| Formula | System | Theory | Remark | Result |
|---|---|---|---|---|
| Sn lattice diffusion in bcc Mo | - | RPBE | the same calculation in r2SCAN missed its lab check | activation energy including any defect formation 3.71 eV |
| grain boundary diffusion of O along the Σ7 (321)[-111] symmetric tilt boundary in fcc Au | - | RPBE | the same calculation in r2SCAN missed its lab check | activation energy including any defect formation (along [-111]) 0.32 eV; activation energy including any defect formation (along [1-45]) 0.38 eV; activation energy in the easiest direction minus the bulk's -0.24 eV; activation energy in the easiest direction minus the bulk's, plus the segregation energy -0.56 eV |
| Ag diffusion along the Σ17 (410)[001] symmetric tilt grain boundary in fcc Cu | - | GGA-PBEsol | the same calculation in r2SCAN missed its lab check; may depend on the cell's width | activation energy including any defect formation (along [001]) 1.45 eV; activation energy in the easiest direction minus the bulk's -0.47 eV; activation energy in the easiest direction minus the bulk's, plus the segregation energy -1.31 eV |
| bulk diffusion of Mg in Al | - | RPBE | the same calculation in r2SCAN missed its lab check | activation energy including any defect formation 1.18 eV |
| In diffusion in bulk fcc Rh | - | RPBE | the same calculation in r2SCAN missed its lab check | activation energy including any defect formation 3.17 eV |
| Ta self-diffusion along the Σ7 (321)[-111] symmetric tilt grain boundary in bcc Ta | - | r²SCAN | this method missed its lab check | activation energy including any defect formation (along [1-45]) 2.73 eV |
| W self-diffusion along the Σ3 (112)[1-10] symmetric tilt grain boundary in bcc W | - | r²SCAN | this method missed its lab check | activation energy including any defect formation (along [1-10]) 4.85 eV; activation energy including any defect formation (along [11-1]) 4.60 eV; activation energy in the easiest direction minus the bulk's -0.89 eV |
| H diffusion along the (11-24)[1-100] symmetric tilt grain boundary in hcp Ru | - | r²SCAN | this method missed its lab check | activation energy including any defect formation (along [1-100]) 0.74 eV; activation energy including any defect formation (along [22-4-3]) 0.68 eV; activation energy in the easiest direction minus the bulk's 0.16 eV; activation energy in the easiest direction minus the bulk's, plus the segregation energy -0.24 eV |
| Mn diffusion along the coincidence interface of Cu(111) with Mo(110) | coincidence lattice with 10:8 surface cells, θ = 5.3°, ε(Mo) = 0.3%, -1.7% | GGA-PBEsol | the same calculation in r2SCAN missed its lab check; an idealized interface | activation energy including any defect formation (along [-101]) 1.89 eV; activation energy including any defect formation (along [1-21]) 1.89 eV; activation energy in the easiest direction minus the bulk's -0.14 eV; activation energy in the easiest direction minus the bulk's, plus the segregation energy -0.38 eV |
| bulk diffusion of Ti in Ir | - | RPBE | the same calculation in r2SCAN missed its lab check | activation energy including any defect formation 4.16 eV |